According to PBEsol, WTi [P4/nmm] has a basal-plane ρλ of 5.103 10⁻¹⁶ Ω m² and a c-axis resistivity–mean free path product of 8.367 10⁻¹⁶ Ω m².

At the r2SCAN level, ZnCaSi$_{2}$ [R-3m] (lattice parameters set to CaZnGa$_{2}$ values) shows a basal-plane ρλ of 9.340 10⁻¹⁶ Ω m² and a c-axis resistivity–mean free path product of 32.76 10⁻¹⁶ Ω m².

According to PBEsol, tetragonal MoGe$_{2}$ has a basal-plane ρλ of 52.44 10⁻¹⁶ Ω m² and a c-axis resistivity–mean free path product of 21.31 10⁻¹⁶ Ω m².

At the PBEsol level, Al$_{2}$Zn$_{2}$MgCa [P-3m1] shows a basal-plane ρλ of 13.28 10⁻¹⁶ Ω m², a c-axis resistivity–mean free path product of 15.87 10⁻¹⁶ Ω m², a VRH Poisson's ratio of 0.292, a polycrystalline longitudinal sound velocity of 5.036 km s⁻¹, a transverse sound velocity v$_{t}$ of the polycrystalline aggregate of 2.728 km s⁻¹ and a Θ$_{D}$ (elastic) of 337.3 K.

At the SCAN level, HfAu [P4/mmm] shows a basal-plane ρλ of 5.908 10⁻¹⁶ Ω m² and a c-axis resistivity–mean free path product of 8.715 10⁻¹⁶ Ω m².

At the r2SCAN level, Ti$_{3}$Ge [I4/mmm] shows a basal-plane ρλ of 11.68 10⁻¹⁶ Ω m² and a c-axis resistivity–mean free path product of 13.82 10⁻¹⁶ Ω m².

According to r2SCAN, VSiC$_{2}$ [R3m] has a basal-plane ρλ of 17.02 10⁻¹⁶ Ω m² and a c-axis resistivity–mean free path product of 11.97 10⁻¹⁶ Ω m².

At the PBEsol level, ZnCuIrZr [I-4m2] (lattice parameters set to ZrIrPtZn values) shows a basal-plane ρλ of 18.25 10⁻¹⁶ Ω m² and a c-axis resistivity–mean free path product of 15.40 10⁻¹⁶ Ω m².